First-principles data

With r²SCAN, we obtain for CsPd3S4 [P6/mmm] a V/N of 26.9 Å³/atom.
With PBEsol, we obtain for Sr2NiPdB2N2 [P-4m2] a ΔH_f of -0.86 eV atom⁻¹.
Calculations on Ca7Zn16GeSb16 [C2/m] with HSEsol yield a V/N of 24.6 Å³/atom.
Calculations on In2B3N3Se3 [P2, No. 3] with HSE06 yield a calculated E_g of 2.19 eV.
Calculations on MoSc7Br12 [R-3, No. 148] with HSE06 yield a calculated E_g of 0.37 eV.
Calculations on Mo10Ti3KS26 [P-6, No. 174] with r²SCAN yield an elastic shear modulus of 16 GPa and a modulus of elasticity of 39 GPa.
Calculations on AgF [P63/mmc, No. 194] with r2SCAN+rVV10 yield an elastic shear modulus of 14 GPa and a modulus of elasticity of 39 GPa.
Calculations on Au3LaBa [Cmcm, No. 63] with r²SCAN yield a net magnetization of 0.00 μB per atom.
With the study of adsorption in the RPA (on RPBE's orbitals and structures), we obtain for the (0001) surface of Pt2Cu3 [R-3m] an energy of on-top CO relative to the most favourable alternative site in the random-phase approximation of 0.11 eV.
Calculations on ThSi3N [P-3m1, No. 164] with r²SCAN yield a calculated density of 5.46 g/cm³, an energy relative to the most stable decomposition products of 54 meV per atom and a cohesive energy of 5.71 eV atom⁻¹.
Calculations on the (001) BeIr4B2P surface [I4/mcm, No. 140] with PBEsol yield a specific surface energy of 1.23 J/m^2.
With HSE06, we obtain for TiCu16Y7O32 [P1, No. 1] a calculated density of 6.12 g/cm³.
With r²SCAN, we obtain for LiW8Si16N32 [Cm] a net magnetization of 0.00 μB per atom.
Calculations on PdGaF7 [P-1] with r2SCAN+rVV10 yield an elastic shear modulus of 30 GPa and a modulus of elasticity of 72 GPa.
Calculations on NiAs2O4 [P42/mbc, No. 135] with r2SCAN+U yield a net magnetization of 0.00 μB per atom.
With r²SCAN, we obtain for SnHfAl2Mg2Na6O12 [C2, No. 5] a V/N of 10.7 Å³/atom.
With r²SCAN, we obtain for the (10-11) CdMg2S3 surface [P-3m1, No. 164] a specific surface energy of 0.61 J/m^2.
Calculations on YCaO2 [P4/mmm, No. 123] with r2SCAN+rVV10 yield a ΔH_f of -3.16 eV atom⁻¹.
Calculations on the (130) Sn2GeO6 surface [Pbcn, No. 60] with r2SCAN+rVV10 yield an IP of 7.48 eV.
With r2SCAN+U, we obtain for the (111) TaTi2O6 surface [C2/m, No. 12] a specific surface energy of 1.09 J/m^2.
Calculations on Nb2Hg2O7 [Ima2, No. 46] with r²SCAN yield a net magnetization of 0.00 μB per atom.
Calculations on oxammite ((NH4)2C2O4·H2O) with r2SCAN+rVV10 yield a ΔH_f of -0.87 eV atom⁻¹.
With r²SCAN, we obtain for the (0001) surface of Li2MgNi3O8 [R-3m] (no spin) an IP of 4.45 eV.
Calculations on Be3LiNaO4 [I4/m, No. 87] with HSE06 yield a calculated lowest direct bandgap of 7.68 eV.
Calculations on the (101) AlCuPt2 surface [P4/mmm, No. 123] with r²SCAN yield a specific surface energy of 1.83 J/m^2.
With PBEsol, we obtain for MgZnAlO5B [Pbam, No. 55] a calculated density of 4.22 g/cm³ and an energy relative to the most stable decomposition products of 45 meV per atom.
Calculations on Hf2CsN3 [P63/mmc, No. 194] with r²SCAN yield a V/N of 15.3 Å³/atom.
With r2SCAN+rVV10, we obtain for TaSe2 [P-3] a calculated density of 8.33 g/cm³, an energy relative to the most stable decomposition products of 9 meV per atom, a cohesive energy of 5.51 eV atom⁻¹ and a Fermi-level density of states of 0.06 per eV per atom. As measured, TaSe2 (2H, P63/mmc) has a density of 8.669 g/cm³.
Calculations on NbKTe2 [P31m, No. 157] with r2SCAN+rVV10 yield a ΔH_f of -0.77 eV atom⁻¹.
With r²SCAN, we obtain for the (311) B8SbAs7 surface [F-43m, No. 216] (remark: may be polar) a specific surface energy of 1.45 J/m^2.
Calculations on Sr8ON4 [F-43m, No. 216] with r2SCAN+rVV10 yield a calculated density of 3.97 g/cm³, an energy relative to the most stable decomposition products of 62 meV per atom and a cohesive energy of 3.91 eV atom⁻¹.
Calculations on CsGaTe2 [C2/c] with r²SCAN yield a V/N of 42.1 Å³/atom.